Formula, Case, Method, Remark, Result
one added water molecule (whole or as two hydroxyls) in amorphous In-Ga oxide (In:Ga = 1:1), "at a site beside a void where it rests at charge 0 as two hydroxyls, with O bonded to Ga at 1.86 Å, In at 2.14 Å, and O bonded to Ga at 2.01 Å, In at 2.41 Å, In at 2.60 Å, Fermi level at the conduction band minimum, against water vapour", HISS, "a learned potential made the glass; not checked against measurements, and a related check on crystals missed; without dispersion; one site in one model", formation energy of the defect in the 0 charge state -0.61 eV
CH3N(CH2)CH3 adsorbed on NiAl(110) exposing both Al and Ni atoms, -, r2SCAN+rVV10//rev-vdW-DF2, the same calculation in rev-vdW-DF2 missed its lab check, "ΔE_f (vs. CH4(g), NH3(g), H2(g)) 2.63 eV"
CH3CO adsorbed on Ir(111) precovered with 15.5 Zn per nm², 1.03 nm² cell, optB88-vdW//rev-vdW-DF2, the same calculation in rev-vdW-DF2 missed its lab check on clean surfaces, "ΔE_f (vs. CH4(g), H2O(g), H2(g)) 2.68 eV; E_ads − E_ads(clean surface), positive if weaker 1.45 eV"
SiClOH* on the Si-terminated hexagonal MoSi2(10-11) surface, -, RPBE//rev-vdW-DF2, the same calculation in rev-vdW-DF2 missed its lab check, "E_form using H2O, SiH4, HCl and H2 gases as references -1.69 eV"